| compound | symmetry | system | functional | remark | result |
|---|---|---|---|---|---|
| wurtzite AlN | P63mc | Sc on Al's site next to a vacancy of Al, net spin 2 μB at charge -1 and 1 μB at charge -2 | HSE | - | total mass-weighted distortion ΔQ (-1/-2) 1.32 amu^½ Å; maximum displacement of any atom between the q = -1 and q = -2 geometries 0.17 Å |
| diamond cubic silicon | - | substitutional gold paired with interstitial vanadium, total magnetic moment 2 μB for q = +2 and 1 μB for q = +1 | r²SCAN | may be a broken-symmetry spin state; one charge would lose its carrier to a band | total mass-weighted distortion ΔQ (+2/+1) 1.03 amu^½ Å; maximum displacement of any atom between the q = +2 and q = +1 geometries 0.07 Å |